Calculated properties

Crystal, Symmetry, Case, Method, Remark, Surface energy [J/m²]
Al5CuNi4, P4/mmm, "(101) face, 8.5 Å thick", HSE12, doubtful: it includes the strain energy of another functional's geometry, 2.34
AsIn4N3, P3m1, "(11-20) face, 5.5 Å thick", N12, doubtful: it includes the strain energy of another functional's geometry, 0.73
Co9Ta2W, P-3m1, "(0001) face, 12.4 Å thick", PET-OMat-S (machine-learned potential), -, 2.40
In4Mg5Pd4, I4/m, "(110) face, 8.6 Å thick", DFT (PBEsol), -, 0.79
Pt4RhV5, P4/mmm, "(101) face, 10.6 Å thick", HSE06 hybrid DFT, doubtful: it includes the strain energy of another functional's geometry, 2.73
C2TiZr2, C2/m, "(010) face, 4.7 Å thick", r2SCAN+SOC, doubtful: it includes the strain energy of another functional's geometry, 1.76
BeK4P2, R-3m, "(11-20) face, 5.5 Å thick", HSE06 hybrid DFT, -, 0.25
MgPd4Pt4, I4/mmm, "(110) face, 11.8 Å thick", DFT (PBEsol), -, 2.12
HfZr2Ti2N5, I4mm, "(110) surface, 4.4 Å film", HSE06 hybrid DFT, doubtful: it includes the strain energy of another functional's geometry, 1.47
CY2 electride, R-3m, "(10-11) face, 9.1 Å thick", MS-B86bl, doubtful: it includes the strain energy of another functional's geometry, 1.17
B2IrLa2N2Rh, P-4m2, "(001) face, 15.0 Å thick", r2SCAN meta-GGA, -, 1.03
MoTa2, C2/m, "(100) face, 16.0 Å thick", EAM (force field), -, 2.45
ScNbN2, P63/mmc, "(11-20) surface, 4.6 Å film", r2SCAN meta-GGA, -, 3.02
Ca2HfO6Pb, P2_1/c, "(010) face, 5.8 Å thick", r2SCAN+rVV10, doubtful: it includes the strain energy of another functional's geometry, 1.42
GeIn2La3, P-3m1, "(10-10) face, 4.7 Å thick", r2SCAN meta-GGA, -, 0.88
CsF4Sb, C2, "(100) face, 3.8 Å thick", HSE06 hybrid DFT, -, 0.09
BaGe2NiRu, I-4m2, "(100) face, 4.0 Å thick", HSE06 hybrid DFT, doubtful: it includes the strain energy of another functional's geometry, 1.18
LaSb2, P4/nmm, "(100) face, 9.0 Å thick", DFT-LDA, doubtful: it includes the strain energy of another functional's geometry, 0.74
F6PdRb2, Fm-3m, "(111) face, 14.8 Å thick", r2SCAN meta-GGA, -, 0.13
GeHfV, P4/nmm, "(001) face, 14.4 Å thick", DFT (PBEsol), -, 2.45
CoW2, I4/mcm, "(101) face, 7.4 Å thick", EAM (force field), -, 2.67
Ga2NSc6, Fm-3m, "(111) face, 15.0 Å thick", HSE06 hybrid DFT, doubtful: it includes the strain energy of another functional's geometry, 1.27
La2Mg, Cmcm, "(100) face, 3.8 Å thick", HSE06 hybrid DFT, doubtful: it includes the strain energy of another functional's geometry, 0.83
InGa3, I4/mmm, "(100) surface, 8.1 Å film", optB88-vdW, doubtful: it includes the strain energy of another functional's geometry, 0.47
Ir3Pt, I4/mmm, "(100) face, 7.7 Å thick", DFT (PBEsol), -, 3.02
LiCl2, P-1, "(100) surface, 7.0 Å film", HSE06 hybrid DFT, doubtful: it includes the strain energy of another functional's geometry, 0.06
Hf5Ru6Sn, Immm, "(001) surface, 20.4 Å film", r2SCAN+SOC, doubtful: it includes the strain energy of another functional's geometry, 2.76
GeRuTa, P-6m2, "(11-20) face, 6.4 Å thick", PET-OMAD-S (machine-learned potential), -, 2.33
RbZnP, P-6m2, "(11-20) surface, 10.1 Å film", HSE06 hybrid DFT, -, 0.42
TiV5, Cmmm, "(100) face, 4.3 Å thick", r2SCAN meta-GGA, -, 2.39
Bi3La7N2, Cmmm, "(010) face, 12.7 Å thick", PET-MAD-S 1.6 (machine-learned potential), -, 0.22
CaLa2O6Zr, P2_1/c, "(010) face, 9.0 Å thick", DFT (PBEsol), -, 1.02